Task: estimate the DFT (r2SCAN) result for monoclinic InTl₃Cu₄Te₈ (C2, monoclinic) (remark: doubtful: it includes the strain energy of another functional's geometry).
Answer: energy of mixing from CuInTe2 and CuTlTe2 in the I-42d structure 0.502 meV/atom